{"compound": "Ni2GeSi", "space_group": "P21/m, No. 11", "system": "(001) face, 17.0-Å-thick slab", "method": "DFT-LDA", "work function φ [eV]": 4.4}
{"compound": "Pd4NiIn5", "space_group": "P4/mmm, No. 123", "system": "(110) face, 9.1-Å-thick slab", "method": "DFT-LDA", "work function φ [eV]": 4.6}